Computed values

We ran SG4 on Mg2TiAl (P4/mmm) and found that its bulk modulus K is 73 GPa.
When Mg3Cd2ZnSe6 (P3m1) is calculated with PET-OMat-S (machine-learned potential), the bulk modulus K is 46 GPa.
We ran DFT-PBEsol on RbNa2Bi (Pmmn) and found that its bulk modulus K is 12 GPa.
We ran DFT-PBEsol on SrVAlS4 (P4/nbm) and found that its bulk modulus K is 37 GPa.
We ran MACE-MPA-0 (machine-learned potential) on Hg2MgTe3 (I4/mmm) and found that its bulk modulus K is 21 GPa.
We ran DFT-PBEsol on CrVO4-type GaPO4 (Cmcm) and found that its bulk modulus K is 114 GPa.
When Hf2PtSi2 (C2/m) (on the lattice of Hf2NiSi2) is calculated with DFT-r2SCAN, the bulk modulus K is 226 GPa.
We ran DFT-r2SCAN on MnCo2Si (Fm-3m) (on the lattice of MnRh2Si) and found that its bulk modulus K is 70 GPa.